Calculations on Se on the Si site (site 3 of 3) in 6H-SiC [P6₃mc] (1 of 24 replaced) with LDA (remark: doubtful: it includes the strain energy of another functional's geometry) yield a substitution energy E_sub of 5.8 eV.
Calculations on P on the Ge site (site 1 of 11) in SnGe₁₁ [Pm] (1 of 44 replaced) with HSE06 (remark: doubtful: it includes the strain energy of another functional's geometry) yield a substitution energy E_sub of 0.7 eV.
With r2SCAN+D3(BJ)-ATM, we obtain for Sn on the Sb site in Sc₂SbSe [P6̄m2] (1 of 12 replaced) a substitution energy E_sub of 1.0 eV.
Calculations on Zn on the Ga site in Zr₂PdNiCu₂Ga₂ [P4̄m2] (1 of 8 replaced) with HSE06 yield a substitution energy E_sub of 0.8 eV.
Calculations on Cr on the Mn site in Hf₂MnRh [P4/mmm] (1 of 8 replaced) with PBEsol yield a substitution energy E_sub of 0.8 eV.
Calculations on N on the C site (site 3 of 3) in TaNbW₂C₃ [R3m] (1 of 12 replaced) with PET-OMAD-S (machine-learned potential) yield a substitution energy E_sub of -1.1 eV.
With MACE-MPA-0 (machine-learned potential), we obtain for Mg on the Zn site in Sr₃ZnPtO₆ [R3̄c] (1 of 4 replaced) a substitution energy E_sub of -2.6 eV.
With r2SCAN+rVV10, we obtain for Ag on the Cu site in L12 AuCu₃ (1 of 24 replaced) a substitution energy E_sub of 0.3 eV.
With r2SCAN+D3(BJ), we obtain for Bi substituting for Ga (site 1 of 2) in GaSe [P-6m2] (1 in 16) a substitution energy E_sub of 2.4 eV.
Calculations on F on the N site (site 1 of 2) in β-Ta₂N (1 of 9 replaced) with PBEsol yield a substitution energy E_sub of 3.4 eV.
With optB88-vdW, we obtain for S on the B site in Zr₂B [R3̄m] (1 of 8 replaced) (remark: doubtful: it includes the strain energy of another functional's geometry) a substitution energy E_sub of 2.0 eV.
With HSE06, we obtain for Mg on the Ag site in Au₆Ag₂Zn₃ [C2/m] (1 of 6 replaced) a substitution energy E_sub of -1.1 eV.
Calculations on Au on the Cu site (11-fold site) in BaCu₈P₄ [P1̄] (1 of 16 replaced) with optPBE-vdW (remark: doubtful: it includes the strain energy of another functional's geometry) yield a substitution energy E_sub of 0.5 eV.
With vdW-DF-cx, we obtain for Rh on the Pt site in PtN₂ [Pa3̄] (1 of 16 replaced) (remark: doubtful: it includes the strain energy of another functional's geometry) a substitution energy E_sub of 0.0 eV.
Calculations on Cd on the Ag site in NbPd₉Ag₂ [P4/mmm] (1 of 4 replaced) with r2SCAN+D3(BJ)-ATM yield a substitution energy E_sub of -1.0 eV.
With PBEsol, we obtain for Ga substituting for Al in HfTiAl4 [F-43m] (1 in 32) a substitution energy E_sub of -0.1 eV.